DFT results

compound; system; functional; remark; result
amorphous oxide of Ga and Zn in the atomic ratio 2:1; "O atom (bonded to 2 Ga and 1 Zn; 2.75 Å from the defect) at interstitial H (charge -1; as H on metal; nearest metals Ga at 1.7 Å, Zn at 1.8 Å, Ga at 2.2 Å, Zn at 3.0 Å and Ga at 3.1 Å)"; LAK on r2SCAN geometries; "such values missed their lab check; a learned potential made the glass; usually not the lowest form at this charge"; ¹⁷O QCC (C_Q) 3.36 MHz
amorphous Ga-Zn oxide (Ga:Zn = 1:1); "O atom (bonded to 2 Ga and 1 Zn; 3.14 Å from the defect) at interstitial H (charge +1; as a hydroxyl; nearest metals Zn at 2.5 Å, Ga at 2.5 Å, Ga at 2.5 Å, Ga at 2.6 Å and Zn at 2.8 Å)"; DFT (r2SCAN); "such values missed their lab check; a learned potential made the glass; includes a lasting rearrangement of the glass"; "¹⁷O QCC (C_Q) 5.10 MHz; EFG asymmetry parameter η 0.57"
amorphous Ga-Zn oxide (Ga:Zn = 1:5); "O atom (bonded to 4 Zn; 3.85 Å from the defect) at interstitial H (charge +1; as a hydroxyl; nearest metals Zn at 2.4 Å, Zn at 2.4 Å, Zn at 2.5 Å, Zn at 2.6 Å and Zn at 2.8 Å)"; HSE06 on r2SCAN geometries; "such values missed their lab check; a learned potential made the glass; includes a lasting rearrangement of the glass"; ¹⁷O QCC (C_Q) -1.73 MHz
amorphous oxide of In and Ga in the atomic ratio 1:2; "O atom (bonded to 3 Ga; 3.95 Å from the defect) at interstitial H (charge +1; as a hydroxyl; nearest metals Ga at 2.6 Å, Ga at 2.6 Å, Ga at 2.7 Å, Ga at 3.1 Å and In at 3.3 Å)"; DFT (r2SCAN); "such values missed their lab check; a learned potential made the glass; includes a lasting rearrangement of the glass"; "¹⁷O QCC (C_Q) 5.86 MHz; EFG asymmetry parameter η 0.10"
a-InGaZnO (In:Ga:Zn = 2:1:2); O atom (bonded to 2 Ga and 2 Zn at 1.88 to 2.20 Å), sample 7, generated by quenching, no defect introduced; LAK on r2SCAN geometries; "such values missed their lab check; a learned potential made the glass"; ¹⁷O QCC (C_Q) -3.97 MHz
amorphous In-Ga-Zn oxide (In:Ga:Zn = 1:3:2); "O atom (bonded to 3 Ga and 1 Zn; to 1 Ga and 3 Zn without the defect; 2.30 Å from the defect) at an O vacancy with one H 3.6 Å away (charge -1; as H on metal; the missing O was bonded to 1 Ga and 3 Zn; the metals nearest to the vacant site are Zn at 1.2 Å, Ga at 1.6 Å, Zn at 2.4 Å, Ga at 3.0 Å and Ga at 3.5 Å)"; LAK on r2SCAN geometries; "such values missed their lab check; a learned potential made the glass; metals trap two of the electrons, and in HSE06 such forms are almost never as stable as charge +1"; ¹⁷O QCC (C_Q) 1.79 MHz
amorphous oxide of In and Zn in the atomic ratio 1:2; "O atom (bonded to 4 Zn; 3.82 Å from the defect) at interstitial H (charge -1; as a hydroxyl; nearest metals Zn at 2.2 Å, Zn at 2.5 Å, Zn at 2.6 Å, In at 2.8 Å and In at 2.9 Å)"; HSE06 on r2SCAN geometries; "such values missed their lab check; a learned potential made the glass; it may ionize in a larger cell; metals trap two of the electrons, and in HSE06 such forms are almost never as stable as charge +1"; ¹⁷O QCC (C_Q) 1.81 MHz
a-InGaZnO (In:Ga:Zn = 3:2:1); "O atom (bonded to 1 Ga and 2 Zn; 3.56 Å from the defect) at interstitial H (charge -1; as H on metal; nearest metals In at 1.8 Å, In at 1.9 Å, Zn at 3.0 Å, In at 3.2 Å and Ga at 3.2 Å)"; HSE06 on r2SCAN geometries; "such values missed their lab check; a learned potential made the glass; usually not the lowest form at this charge; includes a lasting rearrangement of the glass"; ¹⁷O QCC (C_Q) 4.60 MHz
non-crystalline Ga2O3; "O atom (of a hydroxyl; neighbours Ga at 1.88 Å (which has 4 O), Ga at 1.93 Å (5 O); H at 0.979 Å; 0.98 Å from the defect) at an O vacancy holding two H (charge +2; as one H on metal and a hydroxyl; the missing O was bonded to 3 Ga; nearest metals Ga at 1.9 Å, Ga at 2.3 Å, Ga at 2.5 Å, Ga at 2.7 Å and Ga at 2.9 Å)"; LAK on r2SCAN geometries; "such values missed their lab check; a learned potential made the glass"; "¹⁷O QCC (C_Q) 6.39 MHz; EFG asymmetry parameter η 0.64"
amorphous oxide of In and Ga in the atomic ratio 2:1; O atom (bonded to 1 In and 2 Ga at 1.84 to 2.25 Å), sample 4, generated by quenching, no defect introduced; r2SCAN with semicore states; "such values missed their lab check; a learned potential made the glass"; ¹⁷O QCC (C_Q) 4.78 MHz
amorphous oxide of In and Zn in the atomic ratio 5:1; "O atom (bonded to 4 In; 3.11 Å from the defect) at an O vacancy (charge 0; the missing O was bonded to 3 In and 1 Zn; nearest metals In at 2.0 Å, In at 2.2 Å, In at 2.5 Å, Zn at 3.3 Å and In at 3.5 Å)"; DFT (r2SCAN); "such values missed their lab check; a learned potential made the glass; it may ionize in a larger cell"; "¹⁷O QCC (C_Q) 3.37 MHz; EFG asymmetry parameter η 0.39"
a-InGaZnO (In:Ga:Zn = 2:1:3); "O atom (bonded to 2 In and 1 Ga; 3.73 Å from the defect) at interstitial H (charge +1; as a hydroxyl; nearest metals Zn at 2.3 Å, Ga at 2.5 Å, Ga at 2.6 Å, In at 2.6 Å and In at 2.9 Å)"; HSE06 on r2SCAN geometries; "such values missed their lab check; a learned potential made the glass"; ¹⁷O QCC (C_Q) 4.41 MHz